Simulation summary

With TPSS, we obtain for NaH (space group Fm-3m) (+2.4% uniaxial strain along [001]) (remark: doubtful) a hole eff. mass (directional harmonic avg.) of 1.512 m₀.
Calculations on Sc<sub>2</sub>GaAlO<sub>6</sub> (scandium gallium aluminum oxide) (space group Cm, no. 8) with DFT (LDA) yield a bulk modulus B<sub>0</sub> of 172 GPa.
Calculations on a sheet of CrGaS2Cl2 with hybrid DFT (HSE06) (remark: doubtful) yield an electron affinity (EA) of 5.33 eV.
Calculations on an atomically thin sheet of In<sub>4</sub>Se<sub>3</sub>S with DFT (PBE) yield an a of 4.044 Å, a b lattice parameter of 6.997 Å, an average nearest-neighbor distance ⟨d<sub>NN</sub>⟩ of 2.634 Å, a height difference Δz between the highest and lowest atoms of 5.426 Å, a shortest Se nearest-neighbour distance of 2.671 Å and a distance from selenium to the furthest atom in its first coordination sphere of 2.687 Å.